K4ZnAsP (space group R3m, no. 160) by DFT (r2SCAN) (remark: doubtful) => mean electronic relative permittivity 4.399
AgAlO2 (space group Pna21), (010) surface, 3.4 Å film by LAK (remark: doubtful: it includes the strain energy of another functional's geometry) => surface energy 1.6 J/m²
MoSSe, 2D sheet by DFT (LDA) (remark: doubtful) => electron affinity 4.0 eV
gallium(II) sulfide (GaS) (space group R-3m, no. 166), 2D sheet, 2 layers by rev-vdW-DF2 => electron affinity 4.2 eV
Ge2BiSbTe5 (space group Cm, no. 8) by DFT-PBEsol (remark: doubtful: the cell and its end members may not have kept one structure) => energy of mixing from Ge2Sb2Te5 and Ge2Bi2Te5 in the Cm structure 0.789 meV/atom
InAl2N3 (space group P63mc), O substituting for N (next to 1 Al and 3 In), 1 in 18 by hybrid DFT (HSE06) (remark: doubtful: the moment doesn't fit the electron count, so bands are partly filled on this k-mesh) => theoretical widest gap near the Fermi level 1.204 eV, theoretical gap between filled and empty levels 0.000 eV, net spin moment of the cell 0.778 μB, largest spin moment on one atom 0.086 μB
HgZnSe2 (space group P3m1, no. 156) by Stillinger-Weber (force field) => lowest optical phonon at the zone centre (negative if imaginary) 56.37 cm⁻¹
In3P2As (space group P3m1), (11-20) surface, 8.3 Å film by hybrid DFT (HSE06) => theoretical smallest direct gap 1.929 eV
ZrTiSnSe6 (space group Cm, no. 8), 2D sheet, 1 layer by DFT (LDA) (remark: doubtful: the gap is so narrow that the bands may be crossed or inverted) => theoretical band gap 0.1 eV
Li2FeNiO4 (space group I-4m2, no. 119) by hybrid DFT (HSE06) => largest spin moment on one atom 3.857 μB
bismuth chromite (BiCrO3) (space group R32, no. 155) by DFT-PBEsol => magnetic moment 0.6 μB per atom; vs experimental value: BiCrO3 (C2/c): saturation moment per atom 0.01 μB (in a saturating field, approximate weak net moment of antiferromagnet, below 120 K)
(100)-oriented RbTlO surface (space group P4/nmm, no. 129), 5.1 Å film by HSE06@PBE => theoretical band gap 2.0 eV
(110)-oriented TiNbRu2 surface (space group P4/mmm, no. 123), 4.4 Å film by DFT-PBEsol (remark: doubtful: it includes the strain energy of another functional's geometry) => surface energy 2.5 J/m²
ZrTaSnSe4S2, 2D sheet by DFT-PBE => density of states within about 0.4 eV of the Fermi level 0.271 states/eV per atom, energy of mixing from ZrTaSnS6 and ZrTaSnSe6 as such sheets -2.903 meV/atom
Sb2OTe2 (space group C2/m, no. 12), 2D sheet, 1 layer by PBE+D3(BJ) => electron affinity 3.7 eV
zirconium titanate (ZrTiO4) (space group P2/c, no. 13), (001) surface, 10.2 Å film by vdW-DF-cx => electron affinity 3.9 eV